DFT results

| Crystal | Space group | System | Theory | DOS near E_F (about ±0.4 eV) [states/eV per atom] |
|---|---|---|---|---|
| Ti₄Ru₅Si | P4/mmm | neutral Si-on-Ru antisite defect (Si_Ru) (site 3 of 3), cell size N_atoms = 40 | DFT-r2SCAN | 0.341 |
| Mg4IrCu3 | P4/mmm | neutral Cu-on-Ir antisite, 32-atom cell | TPSS | 0.353 |